First-principles data

formula, case, method, result
gaseous SiH2(NH2)2, name: diaminosilane, ωB97M-V without VV10//ωB97X-D3(BJ), μ_tot 0.74 D
isolated system of one neutral tellurium atom and one neutral iridium atom, "lowest electronic state found, positive if the Ir end is positive", scalar-relativistic r2SCAN, permanent dipole moment (PDM) at R = 0.4 Å 0.39 D; permanent dipole moment (PDM) at R = 0.45 Å 0.51 D; permanent dipole moment (PDM) at R = 0.5 Å 1.25 D; permanent dipole moment (PDM) at R = 0.6 Å -1.87 D; permanent dipole moment (PDM) at R = 0.7 Å -3.79 D; permanent dipole moment (PDM) at R = 0.8 Å -3.81 D
gaseous FeH(CO)3, name: tricarbonylhydridoiron, ωB97M-V without VV10//ωB97X-D3(BJ), μ_tot 0.53 D
gaseous [La(OiPr)3]2, -, PBE0-D3(BJ), molecular dipole 0.12 D; highest occupied molecular orbital (HOMO) energy -6.95 eV; computed H-L gap 6.32 eV; E_ZPE 1531.5 kJ/mol; S⦵(298 K) 1014 J/(mol K); ω of the strongest IR band (harmonic) 1191 cm⁻¹
isolated system of one neutral fluorine atom and one neutral tin atom, "lowest electronic state found, positive if the Sn end is positive", scalar-relativistic r2SCAN, permanent dipole moment (PDM) at R = 0.2 Å -1.99 D; permanent dipole moment (PDM) at R = 0.25 Å -2.50 D; permanent dipole moment (PDM) at R = 0.3 Å -2.97 D; permanent dipole moment (PDM) at R = 0.35 Å -3.68 D; permanent dipole moment (PDM) at R = 0.4 Å 1.02 D; permanent dipole moment (PDM) at R = 0.45 Å 1.58 D
an isolated pair of neutral Rb and Re atoms, "lowest electronic state found, positive if the Re end is positive", scalar-relativistic r2SCAN, permanent dipole moment (PDM) at R = 2.4 Å -6.60 D; permanent dipole moment (PDM) at R = 2.6 Å -6.96 D; permanent dipole moment (PDM) at R = 2.8 Å -7.34 D; permanent dipole moment (PDM) at R = 3 Å -7.77 D
gaseous CH3C(CH2)OH, -, PBE0-D3(BJ), "magnitude of the electric dipole moment, μ 0.49 D; highest occupied molecular orbital energy -6.62 eV; computed H-L gap 6.40 eV; ZPVE 223.0 kJ/mol; standard absolute entropy, 298 K 287 J/(mol K)"
gaseous SiH3OC(CF3)(CHC(CF3)(O)), -, ωB97X-D3(BJ), μ_tot 0.90 D
gaseous W(NH2)F5, -, ωB97X-D3(BJ), μ_tot 3.95 D
isolated system of one neutral strontium atom and one neutral rhenium atom, "lowest electronic state found, positive if the Re end is positive", scalar-relativistic r2SCAN, permanent dipole moment (PDM) at R = 0.8 Å -0.16 D; permanent dipole moment (PDM) at R = 0.9 Å -0.60 D; permanent dipole moment (PDM) at R = 1 Å -0.39 D; permanent dipole moment (PDM) at R = 1.1 Å -0.15 D; permanent dipole moment (PDM) at R = 1.2 Å -0.13 D; permanent dipole moment (PDM) at R = 1.3 Å -0.34 D
gaseous Si(tBu)Cl2, name: (tert-butyl)dichlorosilicon, ωB97M-V without VV10//ωB97X-D3(BJ), μ_tot 2.27 D
isolated system of one neutral oxygen atom and one neutral magnesium atom, "lowest electronic state found, positive if the Mg end is positive", scalar-relativistic r2SCAN, permanent dipole moment (PDM) at R = 0.3 Å -0.24 D; permanent dipole moment (PDM) at R = 0.35 Å -0.50 D; permanent dipole moment (PDM) at R = 0.4 Å -1.40 D; permanent dipole moment (PDM) at R = 0.45 Å -2.16 D; permanent dipole moment (PDM) at R = 0.5 Å -2.61 D; permanent dipole moment (PDM) at R = 0.6 Å -2.92 D
gaseous Al2(C5H9O2)2(Et)4 (C5H9O2 has SMILES [O-]CC1CCCO1), "from the crystal with space group P21/c, 4 formula units per primitive cell", rev-vdW-DF2, total dipole moment μ_tot 0.00 D; average length of the Al–O bonds 2.016 Å; average length of the Al–C bonds 1.990 Å
gaseous NFCl2, -, PBE0-D3(BJ), molecular dipole 0.71 D; highest occupied molecular orbital (HOMO) energy -8.66 eV; computed H-L gap 5.98 eV; E_ZPE 20.1 kJ/mol; S⦵(298 K) 294 J/(mol K); ω of the strongest IR band (harmonic) 900 cm⁻¹
gaseous MnI, name: manganese monoiodide, ωB97M-V without VV10//ωB97X-D3(BJ), μ_tot 2.87 D
isolated system of one neutral aluminum atom and one neutral tungsten atom, "lowest electronic state found, positive if the W end is positive", scalar-relativistic r2SCAN, permanent dipole moment (PDM) at R = 2 Å 0.99 D; permanent dipole moment (PDM) at R = 2.2 Å 1.13 D; permanent dipole moment (PDM) at R = 2.4 Å 1.09 D
isolated system of one neutral vanadium atom and one neutral indium atom, "lowest electronic state found, positive if the In end is positive", scalar-relativistic r2SCAN, permanent dipole moment (PDM) at R = 2 Å -1.36 D; permanent dipole moment (PDM) at R = 2.2 Å -1.66 D; permanent dipole moment (PDM) at R = 2.4 Å -1.81 D
gaseous SiH3N(C(CH3)(NCH3))(CH3), -, ωB97X-D3(BJ), μ_tot 3.19 D
gaseous MoH(OSi(OH)(OSiH3)2)Cp2, -, ωB97X-D3(BJ), μ_tot 4.56 D
gaseous MoF, name: molybdenum monofluoride, ωB97M-V without VV10//ωB97X-D3(BJ), μ_tot 3.57 D
an isolated pair of neutral C and P atoms, "lowest electronic state found, positive if the P end is positive", scalar-relativistic r2SCAN, permanent dipole moment (PDM) at R = 0.7 Å -1.45 D; permanent dipole moment (PDM) at R = 0.8 Å 1.28 D; permanent dipole moment (PDM) at R = 0.9 Å 1.19 D; permanent dipole moment (PDM) at R = 1 Å 0.95 D; permanent dipole moment (PDM) at R = 1.1 Å 0.82 D; permanent dipole moment (PDM) at R = 1.2 Å 0.79 D
gaseous Zr(NMe2)3(Me-amd), "Me-amd: N,N'-dimethylacetamidinato", PBE0-D3(BJ), molecular dipole 2.82 D; highest occupied molecular orbital (HOMO) energy -5.24 eV; computed H-L gap 4.86 eV; E_ZPE 982.4 kJ/mol; S⦵(298 K) 699 J/(mol K); ω of the strongest IR band (harmonic) 1614 cm⁻¹
isolated system of one neutral gallium atom and one neutral technetium atom, "lowest electronic state found, positive if the Tc end is positive", scalar-relativistic r2SCAN, permanent dipole moment (PDM) at R = 0.7 Å 4.69 D; permanent dipole moment (PDM) at R = 0.8 Å 4.96 D; permanent dipole moment (PDM) at R = 0.9 Å 4.81 D; permanent dipole moment (PDM) at R = 1 Å 4.38 D; permanent dipole moment (PDM) at R = 1.1 Å 3.87 D; permanent dipole moment (PDM) at R = 1.2 Å 3.38 D
isolated system of one neutral cadmium atom and one neutral xenon atom, "lowest electronic state found, positive if the Xe end is positive", scalar-relativistic r2SCAN, permanent dipole moment (PDM) at R = 2.4 Å 3.62 D; permanent dipole moment (PDM) at R = 2.6 Å 2.95 D; permanent dipole moment (PDM) at R = 2.8 Å 2.31 D; permanent dipole moment (PDM) at R = 3 Å 1.75 D; permanent dipole moment (PDM) at R = 3.25 Å 1.19 D; permanent dipole moment (PDM) at R = 3.5 Å 0.77 D